Simulation summary

crystal, space group, system, method, adhesion energy per unit area on α-Al2O3(0001) calculated with r2SCAN+rVV10 [J/m2]
CrB-type HfAl, -, partner: sapphire(0001), r²SCAN+rVV10, 1.64
hexagonal Ta₂V₃Ge, No. 194, partner: sapphire(0001), r²SCAN+rVV10, 3.31
trigonal LiHf₃Re₂, No. 164, partner: sapphire(0001), r²SCAN+rVV10, 3.38